| crystal | space group | case | theory | remark | result |
|---|---|---|---|---|---|
| amorphous In-Ga-Zn-O (In:Ga:Zn = 3:1:1) | - | In atom (neighbours O at 2.07, 2.07, 2.16, 2.19 and 2.37 Å; nearest metal In at 3.31 Å; 2.62 Å from the defect) at an O vacancy (charge +1; the missing O was bonded to 4 In; nearest metals In at 2.1 Å, In at 2.2 Å, In at 2.6 Å, In at 2.6 Å and In at 3.7 Å) | HSE06 on r²SCAN geometries | a learned potential made the glass; it may ionize in a larger cell; this form is never the stable one in HSE06 | net s spin on the atom (in its PAW sphere) 0.005 electrons; net p spin on the atom (in its PAW sphere) 0.001 electrons; net d spin on the atom (in its PAW sphere) 0.001 electrons |
| W(100) surface | - | - | r²SCAN+rVV10 | the program warned about an electronic state; the slab's magnetism may be an artefact | d-band centre of top-layer W relative to the Fermi level 0.11 eV |
| gaseous HfEtCl2 | - | name: dichloro(ethyl)hafnium | r²SCAN-D4//ωB97X-D3(BJ) | not checked against measurements | vertical ionization energy 7.61 eV; adiabatic ionization energy (the cation is rearranged) 6.70 eV; vertical electron affinity 0.83 eV; adiabatic electron affinity 0.85 eV; anion vertical detachment energy 0.96 eV |
| gas-phase ligand substitution of Al(CH₃)₂Cl with SiH₃N(CH₃)₂, giving Al(N(CH₃)₂)(CH₃)₂ and releasing SiH₃Cl | - | - | collision-limit rate theory on PW6B95-D3(BJ)//ωB97X-D3(BJ) | not checked against measurements; no saddle was found, and the real rate may be far lower | log10 of an upper bound on the rate constant in cm³ molecule⁻¹ s⁻¹ (100 °C, high-pressure limit) -15.4; log10 of an upper bound on the rate constant in cm³ molecule⁻¹ s⁻¹ (200 °C, high-pressure limit) -14.4; log10 of an upper bound on the rate constant in cm³ molecule⁻¹ s⁻¹ (300 °C, high-pressure limit) -13.7; log10 of an upper bound on the rate constant in cm³ molecule⁻¹ s⁻¹ (400 °C, high-pressure limit) -13.2 |
| Ag | Fm3̄m | interstitial oxygen atom (Oᵢ) | LAK + defect scattering theory | - | residual resistivity in the dilute limit 5.77 μΩ cm per at.% |
| Si₂N₂O | Cmc2₁ | vacancy–oxygen defect pair (VN–ON), in its lowest form at each charge | DD-r²SCAN | its two charges lie on unlike sites or axes; not checked against measurements | transition level above valence band (-1/-2) 6.72 eV; pressure coefficient of the transition level's height above the valence band (-1/-2) 22 meV/GPa; pressure coefficient of the transition level's depth below the conduction band (-1/-2) 41 meV/GPa |
| aluminum at the Σ11 [11̄0](113) symmetrical tilt grain boundary in body-centered cubic molybdenum | - | substituting for Mo, 3.04 solute atoms per nm² | r2SCAN | - | shortest Al-Mo distance 2.55 Å; Bader charge of the Al solute 1.26 e; expansion normal to the boundary, relative to the clean one -0.07 Å |
| HF(ad) → F(ad) + H(ad) on IrSi(011) (Si termination, b < a < c) | - | - | optB88-vdW//rev-vdW-DF2 | the same calculation in rev-vdW-DF2 missed its lab check | activation barrier from the adsorbed reactant 0.22 eV; energy of the transition state relative to the gas-phase reactant -0.11 eV |